Computed values

Compound & Space group & System & Functional & Remark & Result \\
\hline
monoclinic HfO2 & P21/c & Ba on Hf's site next to interstitial H, charge -1 & r²SCAN & such values missed their lab check & initial-state O 1s core-level shift ΔE$_B$ with respect to the perfect crystal for the atom at 3.3 Å from the defect centre -0.20 eV; initial-state O 1s core-level shift ΔE$_B$ with respect to the perfect crystal for the atom at 3.5 Å from the defect centre -0.61 eV; initial-state O 1s core-level shift ΔE$_B$ with respect to the perfect crystal for the atom at 3.7 Å from the defect centre -0.70 eV; initial-state O 1s core-level shift ΔE$_B$ with respect to the perfect crystal for the atom at 3.8 Å from the defect centre -0.24 eV; initial-state O 1s core-level shift ΔE$_B$ with respect to the perfect crystal for the atom at 4.3 Å from the defect centre -0.56 eV \\
α-alumina & - & Ga$_{\mathrm{Al}}$-Mg$_{\mathrm{Al}}$ associate, q = -1 & r²SCAN & such values missed their lab check & initial-state O 1s core-level binding-energy shift relative to the perfect crystal (single atom 3.0 Å from the defect center, lower value of the 2 inequivalent sites at that distance) -0.92 eV; initial-state O 1s core-level shift (CLS, binding-energy scale) from pristine bulk for one atom in the shell 3.0 Å from the defect center, higher in value of the shell's 2 site classes -0.50 eV; initial-state O 1s core-level binding-energy shift relative to the perfect crystal (single atom 3.2 Å from the defect center, lower value of the 2 inequivalent sites at that distance) -0.97 eV; initial-state O 1s core-level shift (CLS, binding-energy scale) from pristine bulk for one atom in the shell 3.2 Å from the defect center, higher in value of the shell's 2 site classes -0.15 eV \\
m-zirconia & - & Cl$_{\mathrm{O}}$-La$_{\mathrm{Zr}}$ associate, charge state +2, at the O site coordinated by 3 Zr at 2.05–2.16 Å & r²SCAN & such values missed their lab check & initial-state O 1s core-level shift ΔE$_B$ with respect to the perfect crystal for the atom at 4.3 Å from the defect centre 0.56 eV; initial-state O 1s core-level binding-energy shift relative to the perfect crystal (single atom 4.9 Å from the defect center, lower value of the 2 inequivalent sites at that distance) 0.58 eV; initial-state O 1s core-level shift (CLS, binding-energy scale) from pristine bulk for one atom in the shell 4.9 Å from the defect center, higher in value of the shell's 2 site classes 0.79 eV \\